Within transition-state theory on optB88-vdW//r²SCAN+rVV10, triethylaluminium adsorbed on a full inhibitor layer of aniline (bound by aniline → C6H6N* + ½ H2; 2.7 per nm²), less one molecule per cell, on bare tungsten(110) (1.48 nm² surface unit cell) (remark: not checked against measurements; with estimated vibrations) is found to have a Arrhenius activation energy of molecular desorption (250 °C) of 1.77 eV, a log10 of the rate constant of molecular desorption in s⁻¹ (150 °C) of -0.7, a log10 of the rate constant of molecular desorption in s⁻¹ (250 °C) of 3.4 and a log10 of the rate constant of molecular desorption in s⁻¹ (350 °C) of 6.1.
HfCl4 adsorbed on a full inhibitor layer of butanethiol (bound by BuSH + OH* → C4H9S* + H2O; 3.8 per nm²) on non-crystalline RuO$_{2}$ skin on Ru(0001) carrying 3.8 OH groups per nm² (native oxide of ruthenium, modelled) (1.57 nm² slab cell, gas phase at 10 Pa) was studied in transition-state theory on rev-vdW-DF2//r²SCAN+rVV10 (remark: not checked against measurements; its electronic state is in doubt; one patch of a glass that a learned potential made; with estimated vibrations), where its log10 of the equilibrium fractional coverage by the intact molecule, ignoring reactions (250 °C) equals -5.2.
The reaction Ru(dmbd)(CO)3 → Ru(dmbd)(CO)2* + CO* (Ru(dmbd)(CO)3 = tricarbonyl(2,3-dimethylbutadiene)ruthenium) on bare WC(0001), ending in W (0.88 nm² cell) was studied in RPBE//r²SCAN+rVV10 (remark: not checked against measurements; other bonds change too), where its reaction energy (from the separated reactants to the adsorbed products, with the surface annealed) equals -2.26 eV.
The reaction C3H7O* + H2O → iPrOH + OH* at a full inhibitor layer of isopropanol (bound by iPrOH + OH* → C3H7O* + H2O; 5.0 per nm²) on amorphous HfO$_{2}$ with 6.7 OH per 100 Å² of surface (1.19 nm² slab cell, gas phase at 10 Pa) was studied in transition-state theory on ωB97M-V//r²SCAN+rVV10 (remark: r2SCAN+rVV10 missed its lab check on layers' densities and losses; an unconfirmed saddle; one patch of a glass that a learned potential made; other bonds change too; the loss may only thin the layer; the product isn't quite the equation's; the top comes before the co-reactant splits; with estimated vibrations), where its log10 of the net rate per site in s⁻¹, ignoring competing reactions (150 °C) equals 1.9, its log10 of the net rate per site in s⁻¹, ignoring competing reactions (250 °C) equals 2.1, its log10 of the net rate per site in s⁻¹, ignoring competing reactions (350 °C) equals 2.3 and its log10 of the net rate per site in s⁻¹, ignoring competing reactions (450 °C) equals 2.5.
The reaction Mo(CO)6 → Mo(CO)5* + CO* at a full inhibitor layer of acetic acid (bound by AcOH → C2H3O2* + ½ H2; 5.6 per nm²), less one molecule per cell, on bare TiN(100) (1.78 nm² cell, gas at 10 Pa) was studied in transition-state theory on optB88-vdW//r²SCAN+rVV10 (remark: not checked against measurements; a higher saddle may lie on the way; the product can fall back, so it assumes a further step that takes 1 s; with estimated vibrations), where its log10 of the net rate per site in s⁻¹, ignoring competing reactions (150 °C) equals -9.5, its log10 of the net rate per site in s⁻¹, ignoring competing reactions (250 °C) equals -10.7 and its log10 of the net rate per site in s⁻¹, ignoring competing reactions (350 °C) equals -11.5.
The reaction MoO2(acac)2 → MoO(acac)2* + O* (MoO2(acac)2 = bis(acetylacetonato)dioxomolybdenum) on bare copper(111) (1.48 nm² surface unit cell) was studied in optB88-vdW//r²SCAN+rVV10 (remark: r2SCAN+rVV10 missed its lab check on barriers; the path was followed in a higher electronic state), where its activation barrier (from the adsorbed state) equals 1.58 eV and its transition-state energy (relative to the separated reactants) equals -0.03 eV.
The reaction O-[C4H12NSi]* + Mo(NMe2)4 → O-Mo(NMe2)3* + [C4H12NSi]NMe2 (Mo(NMe2)4 = tetrakis(dimethylamido)molybdenum) at a full inhibitor layer of bis(dimethylamino)dimethylsilane (bound by SiMe2(NMe2)2 + H* → SiC4H12N* + C2H7N; 2.1 per nm²), less one molecule per cell, on amorphous SiO2 with 4.1 OH per nm² (1.45 nm² cell, gas at 10 Pa) was studied in transition-state theory on r²SCAN+rVV10 (remark: not checked against measurements; an unconfirmed saddle; one patch of a glass that a learned potential made; the reference layer relaxed to a lower form; the slab has a lower form; with estimated vibrations), where its log10 of the net rate per site in s⁻¹, ignoring competing reactions (150 °C) equals -20.5, its log10 of the net rate per site in s⁻¹, ignoring competing reactions (250 °C) equals -17.3 and its log10 of the net rate per site in s⁻¹, ignoring competing reactions (350 °C) equals -15.1.
Within transition-state theory on optB88-vdW//r²SCAN+rVV10, the reaction C10H23OSi* + H2 → C10H24OSi + H* at a full inhibitor layer of (dimethylamino)dimethyl(octyl)silane (bound by SiMe2(nOct)(NMe2) + H* → SiC10H23* + C2H7N; 2.7 per nm²) on amorphous Al$_{2}$O$_{3}$ with 7.2 OH per 100 Å² of surface (1.11 nm² slab cell, gas phase at 10 Pa) (remark: r2SCAN+rVV10 missed its lab check on layers' densities and losses; crowded by its periodic images; includes a surface proton's move; one patch of a glass that a learned potential made; the loss may only thin the layer; the slab has a lower form) is found to have a log10 of the net rate per site in s⁻¹, ignoring competing reactions (150 °C) of -25.7, a log10 of the net rate per site in s⁻¹, ignoring competing reactions (250 °C) of -18.7, a log10 of the net rate per site in s⁻¹, ignoring competing reactions (350 °C) of -13.9 and a log10 of the net rate per site in s⁻¹, ignoring competing reactions (450 °C) of -10.6.
The reaction Si-H* + Mo(PhEt)2 → Si-Mo(PhEt)(PhEt·H)* (Mo(PhEt)2 = bis(ethylbenzene)molybdenum) on 4H-SiC(0001) surface with each outermost Si atom capped by a single H (0.98 nm² slab cell, gas phase at 10 Pa) was studied in transition-state theory on optB88-vdW//r²SCAN+rVV10 (remark: r2SCAN+rVV10 missed its lab check on sticking probabilities; a higher saddle may lie on the way; a lower path may exist; a structure isn't fully relaxed; crowded by its periodic images; on the hexagonally stacked one of this polytype's two terraces; other bonds change too; the product can fall back, so it assumes a further step that takes 1 s; with estimated vibrations), where its log10 of the net rate per site in s⁻¹, ignoring competing reactions (150 °C) equals -37.5, its log10 of the net rate per site in s⁻¹, ignoring competing reactions (250 °C) equals -33.0, its log10 of the net rate per site in s⁻¹, ignoring competing reactions (350 °C) equals -29.9 and its log10 of the net rate per site in s⁻¹, ignoring competing reactions (450 °C) equals -27.7.
The reaction O-[C5H13O2Si]* + MoCl5 → O-MoCl4* + [C5H13O2Si]Cl* at a full inhibitor layer of trimethoxy(propyl)silane (bound by Si(nPr)(OMe)3 + H* → SiC5H13O2* + CH4O; 2.3 per nm²), less one molecule per cell, on hydroxylated monoclinic ZrO2(-111), with 4.5 bridging OH per nm² (1.33 nm² cell, gas at 10 Pa) was studied in transition-state theory on rev-vdW-DF2//r²SCAN+rVV10 (remark: not checked against measurements; an unconfirmed saddle; other bonds change too; with estimated vibrations), where its log10 of the rate constant of the reaction from the adsorbed state in s⁻¹ (400 °C) equals 7.3.
The reaction O-H* + MoO2Cl2 → O-MoO2Cl* + HCl at a full inhibitor layer of (dimethylamino)trimethylsilane (bound by SiMe3(NMe2) + H* → SiC3H9* + C2H7N; 3.3 per nm²), less one molecule per cell, on Si$_{0.5}$Ge$_{0.5}$(100) surface with each dimer's Si bearing OH and its Ge bearing H, on alternate sides of the dimer row (1.22 nm² surface unit cell) was studied in rev-vdW-DF2//r²SCAN+rVV10 (remark: not checked against measurements; one random arrangement of the alloy), where its transition-state energy (relative to the separated reactants) equals -0.02 eV, its activation barrier (from the adsorbed state) equals 0.64 eV, its shift of the transition-state energy by the inhibitor (inhibited less uninhibited surface, each at its best site) equals 0.17 eV, its reaction energy (from the separated reactants to the adsorbed products) equals -0.20 eV and its reaction energy (from the separated reactants to the separated products) equals -0.12 eV.
Within rev-vdW-DF2//r²SCAN+rVV10, the reaction Si-H* + MoOCl4 → Si-(MoOCl4·H)* on Si(100)-(2×1):NH$_{2}$,H (one pair per dimer, NH$_{2}$ confined to one side of the dimer row) (1.18 nm² surface unit cell) (remark: r2SCAN+rVV10 missed its lab check on barriers; an electron probably moves on adsorption) is found to have an activation barrier (from the adsorbed state) of 1.00 eV.
Ethanol adsorbed on bare cubic-phase TaN(100) with a distortion (1.54 nm² surface unit cell) was studied in optB88-vdW//r²SCAN+rVV10 (remark: not checked against measurements; a structure isn't fully relaxed; its electronic state is in doubt; the ideal slab's distortion is peculiar to this cell), where its molecular adsorption energy (negative if bound) equals -1.18 eV.
Bis(ethylcyclopentadienyl)ruthenium adsorbed on a full inhibitor layer of (dimethylamino)trimethylsilane (bound by SiMe3(NMe2) + H* → SiC3H9* + C2H7N; 2.5 per nm²) on a-Si$_{2}$N$_{2}$O surface with 1.7 NH$_{2}$ nm⁻², 3.4 OH nm⁻² and 3.4 NH nm⁻² (1.18 nm² slab cell, gas phase at 10 Pa) was studied in transition-state theory on optB88-vdW//r²SCAN+rVV10 (remark: not checked against measurements; one patch of a glass that a learned potential made; the slab has a lower form; with estimated vibrations), where its log10 of the equilibrium fractional coverage by the intact molecule, ignoring reactions (250 °C) equals -6.8.
Within HSE06-D3(BJ)//r²SCAN+rVV10, the reaction Ru(C5H5)* + H2 → RuH* + CpH on amorphous TiO2 with 4.1 OH per nm², carrying the product of O-H* + RuCp2 → O-Ru(C5H5)* + CpH (1.46 nm² cell) (remark: not checked against measurements; a higher saddle may lie on the way; includes a rearrangement of the surface; one patch of a glass that a learned potential made; the adsorbed and transition states count from slightly different forms of the surface; the reference surface relaxed to a lower form) is found to have an activation barrier (from the adsorbed state) of 1.42 eV.
Dicarbonyl(cyclopentadienyl)cobalt adsorbed on a full inhibitor layer of acetylacetone (enol) (bound by Hacac → C5H7O2* + ½ H2; 2.7 per nm²) on bare Co(0001) (1.47 nm² cell) was studied in optB88-vdW//r²SCAN+rVV10 (remark: not checked against measurements), where its molecular adsorption energy (negative if bound) equals -0.66 eV.
Within r²SCAN+rVV10, the reaction Ru(tmm)(CO)3 → Ru(tmm)(CO)2* + CO (Ru(tmm)(CO)3 = tricarbonyl(trimethylenemethane)ruthenium) at a full inhibitor layer of butylphosphonic acid (bound by BuPO3H2 + OH* → PC4H10O3* + H2O; 3.4 per nm²) on amorphous MoO3 with 4.1 OH per nm² (a model of molybdenum's native oxide) (1.46 nm² cell) (remark: not checked against measurements; one patch of a glass that a learned potential made) is found to have a reaction energy (from the separated reactants to the adsorbed products) of 1.07 eV.
The reaction MoF6 → MoF4* + F* + F* at a full inhibitor layer of aniline (bound by aniline → C6H6N* + ½ H2; 2.6 per nm²) on bare molybdenum(110) (1.54 nm² surface unit cell) was studied in optB88-vdW//r²SCAN+rVV10 (remark: not checked against measurements; the adsorbed precursor is ionized, so this holds only at about one per cell; the inhibitors move aside, over an unknown barrier), where its activation barrier (from the adsorbed state) equals 0.97 eV.
The reaction O-H* + Ru(EtCp)2 → O-Ru(EtCp)* + EtCpH (Ru(EtCp)2 = bis(ethylcyclopentadienyl)ruthenium) at a full inhibitor layer of (dimethylamino)trimethylsilane (bound by SiMe3(NMe2) + H* → SiC3H9* + C2H7N; 2.8 per nm²) on wurtzite-structure (B4) CoO(0001) with 5.7 bridging OH per nm², standing in for the native oxide of cobalt (1.40 nm² slab cell, gas phase at 10 Pa) was studied in transition-state theory on rev-vdW-DF2//r²SCAN+rVV10 (remark: not checked against measurements; from a constrained structure, not a true saddle; the final products' energy is unknown; this method nearly closes the oxide's gap; with estimated vibrations), where its log10 of the net rate per site in s⁻¹, ignoring competing reactions (150 °C) equals -59.7, its log10 of the net rate per site in s⁻¹, ignoring competing reactions (250 °C) equals -48.5 and its log10 of the net rate per site in s⁻¹, ignoring competing reactions (350 °C) equals -40.9.
The reaction Hf(MeCp)2Me(OMe) → C14H19HfO* + H* (by C-H scission; Hf(MeCp)2Me(OMe) = methoxo(methyl)bis(methylcyclopentadienyl)hafnium) on bare platinum(111) (1.07 nm² slab cell, gas phase at 10 Pa) was studied in transition-state theory on optB88-vdW//r²SCAN+rVV10 (remark: r2SCAN+rVV10 missed its lab check on sticking probabilities; assumes that the H is carried off; its electronic state is in doubt; with estimated vibrations), where its log10 of the net rate per site in s⁻¹, ignoring competing reactions (150 °C) equals 1.4, its log10 of the net rate per site in s⁻¹, ignoring competing reactions (250 °C) equals 3.5, its log10 of the net rate per site in s⁻¹, ignoring competing reactions (350 °C) equals 3.9 and its log10 of the net rate per site in s⁻¹, ignoring competing reactions (450 °C) equals 3.6.
Within rev-vdW-DF2//r²SCAN+rVV10, the reaction Hf(NMe2)4 → C8H23HfN4* + H* (by C-H scission, on the surface's metal atoms; Hf(NMe2)4 = tetrakis(dimethylamido)hafnium) on bare β-Mo2N(001) (1.44 nm² surface unit cell) (remark: r2SCAN+rVV10 missed its lab check on barriers; its electronic state is in doubt; r2SCAN+rVV10's magnetism here may be an artefact; the slab has a lower form) is found to have an activation barrier (from the adsorbed state) of 0.59 eV and a transition-state energy (relative to the separated reactants) of -2.93 eV.
Within transition-state theory on HSE06-D3(BJ)//r²SCAN+rVV10, the reaction O-H* + MoO2Cl2 → O-MoO2Cl* + HCl on GaN(0001), with OH on three in four of the top Ga atoms and H2O on the rest (1.05 nm² cell, gas at 10 Pa) (remark: not checked against measurements; other bonds change too; the polar slab has an unscreened field; the slab has a lower form) is found to have a Arrhenius activation energy of desorption of the gaseous product (250 °C) of 0.34 eV and a log10 of the rate constant of desorption of the gaseous product in s⁻¹ (250 °C) of 12.3.
Within r²SCAN+rVV10, the reaction Hf(NMe2)4 → C8H23HfN4* + H* (by C-H scission; Hf(NMe2)4 = tetrakis(dimethylamido)hafnium) on bare TiC(100) surface (1.21 nm² surface unit cell) is found to have a Bader charge of the reacting H atom at the transition state of 0.10 e.
Within r²SCAN+rVV10, the reaction O-H* + MoO2Cl2 → O-MoO2Cl* + HCl at a full inhibitor layer of (dimethylamino)trimethylsilane (bound by SiMe3(NMe2) + H* → SiC3H9* + C2H7N; 2.3 per nm²) on hydroxylated rutile SnO2(110), with 4.7 terminal OH and 4.7 bridging OH per nm² (1.29 nm² cell) (remark: not checked against measurements; sensitive to the slab's thickness) is found to have a reaction energy (from the separated reactants to the separated products) of 1.01 eV.
Within transition-state theory on rev-vdW-DF2//r²SCAN+rVV10, the reaction Mo(CO)6 → MoC5O5* + CO* on bare Pnma-NiSi(010) (b < a, c) (1.13 nm² slab cell, gas phase at 10 Pa) (remark: this method missed its lab check on sticking probabilities; the slab has a lower form) is found to have a Arrhenius activation energy of the reaction from the adsorbed state (250 °C) of 1.03 eV, a log10 of the rate constant of the reaction from the adsorbed state in s⁻¹ (250 °C) of 5.0, a log10 of the reverse rate constant in s⁻¹ (250 °C) of -3.1 and a log10 of the forward rate per site in s⁻¹, ignoring the reverse reaction (250 °C) of -0.2.
The reaction [C6H6N]* + Hf(NMe2)4 → NMe2* + [C6H6N]Hf(NMe2)3 (Hf(NMe2)4 = tetrakis(dimethylamido)hafnium) at a full inhibitor layer of aniline (bound by aniline + OH* → C6H6N* + H2O; 4.9 per nm²), less one molecule per cell, on hydroxylated (0001) surface of wurtzite ZnO with 5.6 bridging OH groups per nm² (1.44 nm² slab cell, gas phase at 10 Pa) was studied in transition-state theory on optB88-vdW//r²SCAN+rVV10 (remark: not checked against measurements; a higher saddle may lie on the way; a surface atom is drawn up, over an unknown barrier; in the adsorbed product the ligand only bridges to the surface; no saddle was found; other bonds change too; the polar slab has an unscreened field; the products lie above the transition state; with estimated vibrations), where its log10 of the net rate per site in s⁻¹, ignoring competing reactions (150 °C) equals -32.1, its log10 of the net rate per site in s⁻¹, ignoring competing reactions (250 °C) equals -25.5 and its log10 of the net rate per site in s⁻¹, ignoring competing reactions (350 °C) equals -21.0.
Within r²SCAN+rVV10, the reaction Cl* + HfCp(NMe2)3 → NMe2* + Hf(C5H5)Cl(NMe2)2 (HfCp(NMe2)3 = (cyclopentadienyl)tris(dimethylamido)hafnium) on β-Si$_{3}$N$_{4}$(0001) (surface coverage per nm²: 6.0 Cl, 6.0 NH) (1.50 nm² surface unit cell) (remark: not checked against measurements) is found to have a reaction energy (from the separated reactants to the adsorbed products) of -1.30 eV, a reaction energy (from the separated reactants to the separated products) of -0.84 eV and a desorption energy of the gaseous product of 0.46 eV.
The initial uptake of MoCl5 with no inhibitor on bare Mo(110) versus amorphous Al2O3 with 7.2 F per nm² (precursor at 10 Pa) was studied in transition-state theory on r²SCAN+rVV10 (no better than guessing on published processes) (remark: this method missed its lab check on sticking probabilities; first steps on ideal surfaces, not a film's selectivity; one patch of a glass that a learned potential made; the limits are for a further step that takes 1 s or no time; the slab has a lower form; this approach missed its lab check on selectivity; uptake on Mo(110) may be too high; uptake on fluorinated Al2O3 may be too low), where its lower limit of log10 of the uptake rate on Mo(110) over that on fluorinated Al2O3 (250 °C) equals 0.0, its lower limit of log10 of the uptake rate on Mo(110) over that on fluorinated Al2O3 (400 °C) equals 0.0, its lower limit of log10 of the uptake rate on Mo(110) over that on fluorinated Al2O3 (550 °C) equals 0.0, its upper limit of log10 of the uptake rate on Mo(110) over that on fluorinated Al2O3 (250 °C) equals 7.8, its upper limit of log10 of the uptake rate on Mo(110) over that on fluorinated Al2O3 (400 °C) equals 10.2 and its upper limit of log10 of the uptake rate on Mo(110) over that on fluorinated Al2O3 (550 °C) equals 11.7.
Within transition-state theory on rev-vdW-DF2//r²SCAN+rVV10, the reaction O-H* + MoO2Cl2 → O-MoO2Cl* + HCl at a full inhibitor layer of 3-hexyne (bound by hexyne + H* → C6H11*; 2.7 per nm²), less one molecule per cell, on amorphous WO3 with 4.1 OH per nm² (a model of tungsten's native oxide) (1.46 nm² cell, gas at 10 Pa) (remark: not checked against measurements; one patch of a glass that a learned potential made; the top may be a constrained point on the way into the layer; with estimated vibrations) is found to have a log10 of the rate constant of the reaction from the adsorbed state in s⁻¹ (400 °C) of 8.8, a log10 of the reverse rate constant in s⁻¹ (400 °C) of 12.2 and a log10 of the reaction probability per collision (400 °C) of -5.4.
Within r²SCAN+rVV10, the reaction Ru(tmm)(CO)3 → Ru(tmm)(CO)2* + CO (Ru(tmm)(CO)3 = tricarbonyl(trimethylenemethane)ruthenium) at a full inhibitor layer of aniline (bound by aniline + OH* → C6H6N* + H2O; 3.3 per nm²) on hydroxylated hexagonal La2O3(0001), with 10.0 OH per nm² (1.20 nm² cell) (remark: not checked against measurements; from a constrained structure, not a true saddle; the slab has a lower form; the surface has many forms, and lower ones may exist) is found to have a transition-state energy (relative to the separated reactants) of 3.13 eV, an activation barrier (from the adsorbed state) of 3.84 eV and a shift of the transition-state energy by the inhibitor (inhibited less uninhibited surface, each at its best site) of 2.33 eV.